At the mBEEF level, a sheet of HgTeCl (P-1) (2 layers) shows an electron affinity of 4.59 eV.
According to r2SCAN, MgZr3Sc3Sn (Pm) has a density of states within about 0.4 eV of the Fermi level of 1.178 states/eV per atom, a shear modulus (Hill average) of 40.32 GPa, a Young's modulus (Hill average) of 102.8 GPa, an energy of mixing from MgZr6Sn and MgSc6Sn in the P-6m2 structure of 30.91 meV/atom, a Poisson's ratio (Hill average) of 0.274 and a longitudinal speed of sound in a polycrystal of 5.079 km/s.
At the r2SCAN level, a Si atom occupying a Ga lattice site (Si_Ga) (site 3 of 3) in Ga7AlAs8 (R3) (1 out of 14) shows a calculated gap between filled and empty levels of 0.000 eV.
According to rev-vdW-DF2, Cs3KNa4Se2Te2 (I4mm) (remark: doubtful: it includes the strain energy of another functional's geometry) has a formation energy of -1.09 eV per atom.
At the PBEsol level, Zn5S4Te (I-4) shows a hole mass (harmonic mean over directions) of 0.347 m_e, a shear modulus (Hill average) of 32.03 GPa, a Young's modulus (Hill average) of 83.58 GPa, an elastic constant C11 of 106.8 GPa and an elastic constant C12 of 49.16 GPa.
According to PBEsol+DMFT, the (001) surface plane of NiFe2Se4 (C2/m) (t_film = 10.4 Å) has a largest lasting moment of a d shell in the paramagnet of 1.975 μB, a largest instantaneous moment of a d shell of 2.442 μB and a mass enhancement of the quasiparticles of 2.885.
At the r2SCAN level, a Re atom occupying a Mn lattice site (Re_Mn) in Hf2CrMn3 (R-3m) (1 out of 12) (remark: doubtful) shows a lattice constant a of 5.192 Å, a lattice constant c of 12.02 Å, a mean distance from the doped site to its 6 nearest neighbours of 2.583 Å and a change in volume per atom of 0.396 %.
At the rSCAN level, a Bi atom occupying a Sr lattice site (Bi_Sr) in RaSrBr4 (R-3m) (1 out of 4) shows a net spin moment of the cell of 1 μB and a largest spin moment on one atom of 0.623 μB.
According to N12, the (001) surface plane of Ca2NF (Fd-3m) (t_film = 9.9 Å) (remark: doubtful: it includes the strain energy of another functional's geometry) has a surface energy of 0.59 J/m².
According to r2SCAN, a neutral B interstitial in Y6Ge2As3Se (P-1) (36-atom cell) has a largest shift of a host atom of 0.383 Å.
At the HSE06 level, alpha-TcCl3 shows a calculated widest gap near the Fermi level of 1.280 eV and a calculated gap between filled and empty levels of 1.280 eV.
At the PBEsol level, a Sn atom occupying an Al lattice site (Sn_Al) (site 1 of 3) in Co4CuAl5 (P4/mmm) (x_Sn = 10%) shows a density of states within about 0.4 eV of the Fermi level of 0.496 states/eV per atom.